Computed values

## gaseous Mn(hfac)2, hfac: hexafluoroacetylacetonato
r2SCAN-D4//PBE0-D3(BJ) results
energy of the quartet relative to the sextet: 18.2 kJ/mol